Task: estimate the HSE06 on r2SCAN geometries result for an O atom (neighbours Ga at 1.86 Å (which has 3 O), Ga at 1.88 Å (5 O), Ga at 1.96 Å (5 O); 3.44 Å from the defect) at an O vacancy holding one H (charge 0; as H on metal; the missing O was bonded to 3 Ga and 1 Zn; nearest metals Ga at 1.6 Å, Ga at 1.9 Å, Ga at 2.0 Å, Zn at 2.6 Å and Ga at 3.5 Å) in amorphous Ga-Zn oxide (Ga:Zn = 5:1) (remark: not checked against measurements; a learned potential made the glass; this form is never the stable one in HSE06).
Answer: isotropic ¹⁷O hyperfine constant a_iso -67.9 MHz, principal ¹⁷O HFCC (smallest in magnitude) -58.2 MHz, intermediate-magnitude principal value of the ¹⁷O hyperfine tensor -58.9 MHz and ¹⁷O HFC tensor principal value of greatest magnitude -86.7 MHz

Q: What does HSE06 on r2SCAN geometries give for an O atom (neighbours In at 2.07 Å (which has 5 O), In at 2.11 Å (6 O), In at 2.11 Å (4 O); 3.25 Å from the defect) at an O vacancy holding one H (charge 0; as H on metal; the missing O was bonded to 3 In; nearest metals In at 2.0 Å, In at 2.0 Å, In at 2.3 Å, Zn at 2.8 Å and Zn at 3.0 Å) in amorphous InGaZnO_x (In/Ga/Zn molar ratio 4/2/3) (remark: not checked against measurements; a learned potential made the glass; it may ionize in a larger cell; this form is never the stable one in HSE06)?
A: The isotropic ¹⁷O hyperfine constant a_iso is -64.5 MHz, the principal ¹⁷O HFCC (smallest in magnitude) is -55.9 MHz, the intermediate-magnitude principal value of the ¹⁷O hyperfine tensor is -56.3 MHz and the ¹⁷O HFC tensor principal value of greatest magnitude is -81.4 MHz.

Task: estimate the r²SCAN result for an O atom (neighbours Ga at 1.86 Å (which has 4 O), Ga at 1.98 Å (5 O), Ga at 2.00 Å (4 O), Ga at 2.14 Å (4 O); 3.1 Å from the defect) at an O vacancy (charge +1; the missing O was bonded to 2 Ga and 1 Zn; nearest metals Ga at 1.7 Å, Zn at 2.3 Å, Ga at 3.1 Å, Ga at 3.3 Å and Ga at 3.4 Å) in amorphous Ga-Zn-O with Ga:Zn = 2:1 (remark: not checked against measurements; a learned potential made the glass; it may ionize in a larger cell; this form is never the stable one in HSE06).
Answer: isotropic ¹⁷O hyperfine constant a_iso -69.7 MHz, principal ¹⁷O HFCC (smallest in magnitude) -61.2 MHz, intermediate-magnitude principal value of the ¹⁷O hyperfine tensor -61.4 MHz and ¹⁷O HFC tensor principal value of greatest magnitude -86.5 MHz

Q: What does HSE06 on r2SCAN geometries give for an O atom (neighbours In at 2.14 Å (which has 6 O), In at 2.19 Å (6 O), In at 2.21 Å (6 O), In at 2.24 Å (4 O); 2.81 Å from the defect) at an O vacancy with one H 2.5 Å away (charge 0; as H on metal; the missing O was bonded to 3 In and 1 Zn; the metals nearest to the vacant site are In at 2.0 Å, In at 2.4 Å, In at 2.5 Å, In at 2.5 Å and Zn at 3.7 Å) in amorphous In-Zn oxide (In:Zn = 5:1) (remark: not checked against measurements; a learned potential made the glass; it may ionize in a larger cell; this form is never the stable one in HSE06)?
A: The isotropic ¹⁷O hyperfine constant a_iso is -68.1 MHz, the principal ¹⁷O HFCC (smallest in magnitude) is -57.2 MHz, the intermediate-magnitude principal value of the ¹⁷O hyperfine tensor is -57.6 MHz and the ¹⁷O HFC tensor principal value of greatest magnitude is -89.6 MHz.

Task: estimate the LAK on r2SCAN geometries result for an O atom (neighbours Zn at 1.88 Å (which has 4 O), In at 2.07 Å (4 O), In at 2.18 Å (5 O); 3.01 Å from the defect) at an O vacancy with one H 2.6 Å away (charge 0; as H on metal; the missing O was bonded to 4 In; the metals nearest to the vacant site are In at 2.1 Å, In at 2.2 Å, In at 2.6 Å, In at 2.7 Å and Ga at 3.6 Å) in low-density a-InGaZnO₄ (ρ = 5.53 g/cm³) (remark: not checked against measurements; a learned potential made the glass; this form is never the stable one in HSE06).
Answer: isotropic ¹⁷O hyperfine constant a_iso -28.9 MHz, principal ¹⁷O HFCC (smallest in magnitude) -18.3 MHz, intermediate-magnitude principal value of the ¹⁷O hyperfine tensor -18.7 MHz and ¹⁷O HFC tensor principal value of greatest magnitude -49.7 MHz

Task: estimate the r²SCAN result for an O atom (neighbours Ga at 1.90 Å (which has 3 O), In at 2.12 Å (5 O), In at 2.47 Å (6 O); 3.36 Å from the defect) at an O vacancy holding one H (charge 0; as H on metal; the missing O was bonded to 3 In; nearest metals In at 1.9 Å, In at 2.3 Å, In at 2.8 Å, In at 3.1 Å and Ga at 3.1 Å) in amorphous In-Ga-Zn oxide (In:Ga:Zn = 4:1:1) (remark: not checked against measurements; a learned potential made the glass; the structure isn't a minimum in HSE06; this form is never the stable one in HSE06).
Answer: isotropic ¹⁷O hyperfine constant a_iso -68.0 MHz, principal ¹⁷O HFCC (smallest in magnitude) -50.0 MHz, intermediate-magnitude principal value of the ¹⁷O hyperfine tensor -50.0 MHz and ¹⁷O HFC tensor principal value of greatest magnitude -103 MHz

Q: What does LAK on r2SCAN geometries give for an O atom (neighbours Ga at 1.91 Å (which has 4 O), Zn at 2.03 Å (4 O), Zn at 2.10 Å (4 O), Zn at 2.11 Å (4 O); 4.36 Å from the defect) at an O vacancy holding one H (charge 0; as H on metal; the missing O was bonded to 1 In and 2 Zn; nearest metals Zn at 1.6 Å, In at 2.1 Å, In at 2.5 Å, Ga at 3.0 Å and Zn at 3.0 Å) in amorphous InGaZnO_x (In/Ga/Zn molar ratio 1/1/4) (remark: not checked against measurements; a learned potential made the glass; this form is never the stable one in HSE06)?
A: The isotropic ¹⁷O hyperfine constant a_iso is -45.5 MHz, the principal ¹⁷O HFCC (smallest in magnitude) is -37.8 MHz, the intermediate-magnitude principal value of the ¹⁷O hyperfine tensor is -38.2 MHz and the ¹⁷O HFC tensor principal value of greatest magnitude is -60.5 MHz.

Q: What does r²SCAN give for an O atom (neighbours Ga at 1.89 Å (which has 3 O), Zn at 1.99 Å (4 O), Zn at 2.01 Å (4 O), Zn at 2.20 Å (5 O); 3.11 Å from the defect) at an O vacancy (charge +1; the missing O was bonded to 1 In and 2 Ga; nearest metals In at 1.4 Å, Ga at 2.0 Å, Ga at 2.4 Å, In at 3.3 Å and Zn at 3.5 Å) in amorphous InGaZnO_x (In/Ga/Zn molar ratio 2/3/1) (remark: not checked against measurements; a learned potential made the glass; this form is never the stable one in HSE06)?
A: The isotropic ¹⁷O hyperfine constant a_iso is -39.0 MHz, the principal ¹⁷O HFCC (smallest in magnitude) is -27.7 MHz, the intermediate-magnitude principal value of the ¹⁷O hyperfine tensor is -28.0 MHz and the ¹⁷O HFC tensor principal value of greatest magnitude is -61.2 MHz.